Simulation summary

1. amorphous Al2O3 with 7.2 F per nm², reaction Al* + 3 F* → Al vacancy + AlF3(g) at a top Al atom (originally bonded to 2 O and 2 F), 1.11 nm² cell: HSE06-D3(BJ)//r²SCAN+rVV10 (remark: not checked against measurements; one patch of a glass that a learned potential made; the surface is metastable, as it has a lower form) ΔE_des of the etch product 3.21 eV
2. (100) surface of HfF4 with one extra HfF4 unit, reaction Hf(hfac)3* + F* → HfF(hfac)3(g) at the added Hf atom (originally bonded to 6 F), 1.52 nm² cell: HSE06-D3(BJ)//r²SCAN+rVV10 (remark: not checked against measurements; a state may be metastable; crowded by its periodic images) ΔE_des of the etch product 1.76 eV
3. fluorinated monoclinic HfO2(-111) surface at a F coverage of 18.3 nm⁻², reaction Hf(C2H5)* + 3 F* → Hf vacancy + HfF3(C2H5)(g) at a top Hf atom (originally bonded to already come out onto the surface, 6.3 Å from its site, and has 6 F), in a rebuilt form of the surface, 1.31 nm² cell: RPBE//r²SCAN+rVV10 (remark: not checked against measurements; the surface has many rebuilt forms, and lower ones may exist; the surface is metastable, as it has a lower form) ΔE_des of the etch product 0.85 eV
4. alpha-AlF3 (01-12), 5-fold coordinated site, reaction Al(N2H4)* + 3 F* → Al vacancy + AlF3(N2H4)(g) at a top Al atom (originally bonded to 5 F), 1.92 nm² cell: r²SCAN+rVV10 (remark: not checked against measurements) ΔE_des of the etch product 6.34 eV
5. amorphous HfF4, reaction HfI3* + F* → Hf vacancy + HfFI3(g) at a top Hf atom (originally bonded to 6 F), 1.39 nm² cell: RPBE//r²SCAN+rVV10 (remark: not checked against measurements; a state may be metastable; one site of one small amorphous model) ΔE_des of the etch product -0.49 eV
6. NiCl2(10-14) with one added NiCl2 unit, reaction Ni(NH3)2* + 2 Cl* → NiCl2(NH3)2(g) at the added Ni atom (originally bonded to 4 Cl), 1.44 nm² cell: ωB97M-V//r²SCAN+rVV10 (remark: not checked against measurements; another spin state is close in energy) ΔE_des of the etch product 2.22 eV
7. fivefold site on the (01-12) surface of GaF3, reaction Ga(CH3)2* + F* → Ga vacancy + GaF(CH3)2(g) at a top Ga atom (originally bonded to 5 F), 2.01 nm² cell: r²SCAN+rVV10 (remark: not checked against measurements; a state may be metastable) ΔE_des of the etch product 2.85 eV
8. fluorinated (10-10) facet of wurtzite-phase ZnO carrying 11.9 F per square nanometre, reaction Zn(HCOO)* + F* → Zn vacancy + ZnF(HCOO)(g) at a top Zn atom (originally bonded to 4 F and 1 O), 1.34 nm² cell: ωB97M-V//r²SCAN+rVV10 (remark: not checked against measurements; the surface is metastable, as it has a lower form) ΔE_des of the etch product 2.74 eV
9. fluorinated monoclinic HfO2(-111) surface at a F coverage of 18.3 nm⁻², reaction HfBr4* → Hf vacancy + HfBr4(g) at a top Hf atom (originally bonded to already come out onto the surface, 6.3 Å from its site, and has 6 F), in a rebuilt form of the surface, 1.31 nm² cell: rev-vdW-DF2//r²SCAN+rVV10 (remark: not checked against measurements; a state may be metastable; the surface has many rebuilt forms, and lower ones may exist; the surface is metastable, as it has a lower form) ΔE_des of the etch product 2.02 eV
10. β-ZrF4(-111) surface, reaction Zr(HCOO)2* + 2 F* → Zr vacancy + ZrF2(HCOO)2(g) at a top Zr atom (originally bonded to 6 F), 1.80 nm² cell: r²SCAN+rVV10 (remark: not checked against measurements) ΔE_des of the etch product 3.04 eV